Simulation summary

[DFT (PBE)] H4Li3Na (Pmmm): formation energy from the elements = -0.32 eV per atom
[PET-OMat-S (machine-learned potential)] cubic GaS8V4: formation energy from the elements = -0.92 eV per atom
[DFT (PBE)] MnNbP (Pnma): formation energy from the elements = -0.86 eV per atom
[DFT (PBE)] Ge2HfO6Si (P4/mmm): formation energy from the elements = -1.90 eV per atom
[PET-OMat-S (machine-learned potential)] Cd6HgTe7 (R3m): formation energy from the elements = -0.42 eV per atom
[DFT (PBEsol)] HfO6Sr2Zr (C2/m): formation energy from the elements = -3.46 eV per atom
[AM05] InGa3P3As (P3m1): formation energy from the elements = -0.30 eV per atom
[DFT (PBEsol)] Al2CoTi (P4/mmm): formation energy from the elements = -0.40 eV per atom
[MACE-MPA-0 (machine-learned potential)] Hg4Se3Sn2Te3 (Cm): formation energy from the elements = -0.18 eV per atom
[MACE-MPA-0+D3(BJ) (machine-learned potential)] AsO6Pb2Sc (Imm2) (remark: doubtful): formation energy from the elements = -2.01 eV per atom
[PBE+U] Al2O7SrV2 (P1): formation energy from the elements = -2.88 eV per atom
[PBE+D3(BJ)] SnMoSSe3 (P3m1): formation energy from the elements = -0.33 eV per atom
[PET-OMAD-S (machine-learned potential)] C7Ge5 (Pmm2): formation energy from the elements = 0.78 eV per atom
[PET-OMat-S (machine-learned potential)] NiRuSi2V2 (R3m): formation energy from the elements = -0.35 eV per atom
[PET-OMat-S (machine-learned potential)] AsGaInN (Pmm2): formation energy from the elements = -0.01 eV per atom
[MACE-MPA-0 (machine-learned potential)] Al2Co (Cmcm) (remark: doubtful: it relaxed to a cell whose proportions differ from the given one's by over 8%): formation energy from the elements = -0.37 eV per atom
[DFT (PBEsol)] K2NbO6Ta (Fm-3m): formation energy from the elements = -2.68 eV per atom
[DFT (PBE)] Ga3AlAs4 (Pmm2): formation energy from the elements = -0.38 eV per atom
[PET-OMat-S (machine-learned potential)] InN2Sc (Cm): formation energy from the elements = -0.82 eV per atom
[DFT (PBE)] NbSi4W (C2/m): formation energy from the elements = -0.41 eV per atom
[DFT (PBEsol)] PbTe4Zn3 (P3m1) (remark: doubtful: it includes the strain energy of another functional's geometry): formation energy from the elements = -0.28 eV per atom
[PW91] GeIr2Pt2Si3 (Pm) (remark: doubtful: it includes the strain energy of another functional's geometry): formation energy from the elements = -0.63 eV per atom
[PET-OMat-S (machine-learned potential)] Cr3Ge2 (P-6m2): formation energy from the elements = 0.07 eV per atom
[MACE-MPA-0 (machine-learned potential)] CaO6PbTi2 (Amm2): formation energy from the elements = -2.89 eV per atom